Simulation summary

| compound | symmetry | system | method | remark | energy of formation [eV] |
|---|---|---|---|---|---|
| CaIn2Bi | P4/mmm | neutral In on the Ca site (In_Ca), pure-element reservoirs, 32-atom supercell | DFT-PBEsol | - | 2.0 |
| SrCu3O4 | Cmmm | neutral Sr on the Cu site (Sr_Cu) (site 2 of 2), pure-element reservoirs, 32-atom supercell | DFT-PBEsol | doubtful | -3.8 |
| KNaAu2Se2 | Amm2 | neutral Na interstitial, 24-atom cell, from the pure elements | hybrid DFT (HSE06) | doubtful: it includes the strain energy of another functional's geometry | 1.1 |
| Sc2Ta3C4 | C2/m | neutral Ta-site vacancy (V_Ta) (5-fold site), pure-element reservoirs, 27-atom supercell | DFT-PBEsol | - | 5.9 |